{"formula": "TiH2/AlN (000-1) interface", "xc": "DFT (r2SCAN)", "specific interface energy γi [J/m^2]": 1.84}
{"formula": "BaPd (010) [Cmcm]/NbO2 (101) [I4_1/a]", "xc": "r²SCAN+rVV10", "remark": "this method failed a lab check: work of separation", "work of separation [J/m^2]": 1.12}
{"formula": "MoTeSe/HfSe2 van der Waals heterostructure", "xc": "r²SCAN+rVV10 with HSE06 band edges", "electron barrier from HfSe2 into MoTeSe [eV]": 0.553}
{"formula": "TaCr2/Ge (001) interface", "xc": "DFT (r2SCAN)", "specific interface energy γi [J/m^2]": 0.93}
{"formula": "largely disordered PtTl on an a-HfO2 substrate, with 4.5 interfacial O atoms per nm²", "xc": "DFT (r2SCAN)", "remark": "a learned potential made the glass", "Φm,vac (separated metal slab) [eV]": 4.639}
{"formula": "V (110) on MgF2 (100)", "xc": "r²SCAN+rVV10 with HSE06 band edges", "Schottky barrier to the conduction band [eV]": 2.56}
{"formula": "P2/c MgWO4(110) on Pnma Sr3SiO(100)", "xc": "r²SCAN+rVV10 with HSE06 band edges", "hole barrier from MgWO4 into Sr3SiO [eV]": -4.52, "electron barrier from Sr3SiO into MgWO4 [eV]": -0.39}
{"formula": "Pnma MoO3(100) on P-3m1 SrMg2As2(0001)", "xc": "r²SCAN+rVV10", "work of separation [J/m^2]": 1.07, "minimum interfacial distance [Å]": 1.97, "interface dipole (ID) [eV]": 2.69}
{"formula": "CoGe (001) [C2/m]/CdS (10-10) [P6_3mc] contact", "xc": "r²SCAN+rVV10 with HSE06 band edges", "remark": "this method failed a lab check: a barrier's change between two metals on one substrate", "Schottky barrier to the conduction band [eV]": 0.46, "Schottky barrier to the valence band [eV]": 1.73}
{"formula": "Sc2S3 (001) [Fddd] on top of Ge2Sb2Te5 (0001) [P-3m1]", "xc": "r²SCAN+rVV10 with HSE06 band edges", "hole barrier from Sc2S3 into Ge2Sb2Te5 [eV]": -0.90, "electron barrier from Ge2Sb2Te5 into Sc2S3 [eV]": 0.70}
{"formula": "I-42d CuInS2(110) on Pbam Bi2Al4O9(010)", "xc": "r²SCAN+rVV10 with HSE06 band edges", "hole barrier from CuInS2 into Bi2Al4O9 [eV]": 1.92, "electron barrier from Bi2Al4O9 into CuInS2 [eV]": -0.75}
{"formula": "BeS (100) [F-43m]/PbSe (100) [Fm-3m]", "xc": "r²SCAN+rVV10", "work of separation [J/m^2]": 0.59, "minimum interfacial distance [Å]": 2.21, "interface dipole (ID) [eV]": 1.18}
{"formula": "CaSnO3 (001) [Pnma] on top of Si3N4 (10-10) [P31c]", "xc": "r²SCAN+rVV10 with HSE06 band edges", "hole barrier from CaSnO3 into Si3N4 [eV]": -2.51, "electron barrier from Si3N4 into CaSnO3 [eV]": -4.44}
{"formula": "interface of Ge with MgS on a (110) MgS substrate", "xc": "HSE06+SOC", "hole barrier from Ge into MgS [eV]": 3.323, "calculated band gap of Ge [eV]": 0.713, "calculated band gap of MgS [eV]": 4.539}
{"formula": "AgAlTe2 (110) [I-42d] on top of ZnTe (110) [F-43m]", "xc": "r²SCAN+rVV10 with HSE06 band edges", "remark": "not checked against measurements", "hole barrier from AgAlTe2 into ZnTe [eV]": -0.01, "electron barrier from ZnTe into AgAlTe2 [eV]": -0.09}
{"formula": "CoSi2(110)/Si(110) interface with interstitial H", "case": "1.59×10¹⁴ per cm²", "xc": "hybrid DFT (HSE06)", "remark": "an idealized interface; the same calculation in r2SCAN failed its lab check", "ΔφBn, doped minus clean interface [eV]": 0.11}